Simulation summary

With WC, we obtain for Rb₂SrZn₂Se₂S₂ (Cm, no. 8) (remark: doubtful: it includes the strain energy of another functional's geometry) a mixing enthalpy with respect to C2/m Rb₂SrZn₂S₄ and C2/m Rb₂SrZn₂Se₄ of 4.270 meV atom⁻¹.
With HSE06, we obtain for Rb₂SrZn₂SeS₃ (Cm, no. 8) (remark: doubtful: it includes the strain energy of another functional's geometry) a mixing enthalpy with respect to C2/m Rb₂SrZn₂S₄ and C2/m Rb₂SrZn₂Se₄ of -2.341 meV atom⁻¹.